Computed values

SCAN run on Nb3W3C4 (P4mm), at 2.5 GPa finished: calculated band-gap energy = 0.00 eV
r²SCAN run on Ca3BaO (Pm-3m) finished: electronic DOS in a window of about ±0.2 eV centered on the Fermi energy = 0.515 states/eV per atom
r²SCAN+rVV10 run on Pt2NCl (P4_2) (remark: doubtful: it includes the strain energy of another functional's geometry) finished: formation enthalpy = 0.36 eV/atom
PBEsol run on KCaCO3F (P-6m2), -2.4% isotropic strain within the (0001) plane finished: softest optical mode frequency at q = 0 (negative if unstable) = 128.0 1/cm, mean high-frequency relative permittivity = 2.494, polarization-averaged long-wavelength refractive index = 1.579, optical anisotropy Δn (ne − no) = -0.133
PBEsol run on InBPAs (R3m) (remark: without LO-TO splitting) finished: highest Γ-point phonon frequency = 712 1/cm
optB88-vdW run on InTaSe4 (P-6m2), pressurized to 0.5 GPa finished: volume per atom = 23.9 Å^3/atom
PET-MAD-S 1.6 (machine-learned potential) run on Nb3CrN4 (Imm2) finished: volume per atom = 10.3 Å^3/atom
PBE run on FeCoNi2B4 (Pm) finished: a = 3.926 Å, b lattice parameter = 2.999 Å, unit cell dimension c = 5.385 Å, D_calc = 7.215 g/cm³, mean nearest-neighbour distance = 1.953 Å, interaxial angle β in the conventional cell = 91.07 deg
WC run on CoCu (Fd-3m) finished: total magnetic moment per atom = 0.79 μB per atom
PBEsol run on Ge2CTe6 (C222) finished: D_calc = 4.458 g/cm³, mean nearest-neighbour distance = 2.402 Å, a = 6.781 Å, b lattice parameter = 13.38 Å, unit cell dimension c = 7.576 Å, Te-site bond distance averaged over the first neighbor shell = 2.425 Å
r²SCAN+D3(BJ) run on W2Re2S7Se (Pm) finished: volume per atom = 18.1 Å^3/atom
r²SCAN run on BiRuO3 (R3m) finished: total magnetic moment per atom = 0.20 μB per atom